First-principles data

Bi2Te3 (R-3m) by HSE06@PBE -> calculated direct band gap 0.513 eV [experimental value: smallest direct gap 0.18 eV]
In$_{2}$GaSe$_{2}$S (#8), +2.4% biaxial strain in the (100) plane, other dimensions held by PBE+D3(BJ) -> calculated direct band gap 0.526 eV
SnPtSe$_{4}$ (#13), -2.4% uniaxial strain along [010] by HSE06 -> calculated direct band gap 0.687 eV
ordered Hf$_{0.5}$Ti$_{0.5}$Se$_{2}$, sheet, +1.5% biaxial strain in its plane by PBE (remark: doubtful: the gap is so narrow that the bands may be crossed or inverted) -> calculated direct band gap 0.085 eV
WMo3S4Se4 (Cm), +4.5% uniaxial strain along [001] by GFN1-xTB (tight binding) -> calculated direct band gap 1.163 eV
AgInSeS (#24) by PBE0 -> calculated direct band gap 1.799 eV
ordered In$_{0.5}$Ga$_{0.5}$S (#187), on the lattice of InGaSe2 by PBEsol+D3(BJ) -> calculated direct band gap 0.489 eV
SnZrS$_{2}$Se$_{2}$ (#156) by HSE06@PBE -> calculated direct band gap 2.133 eV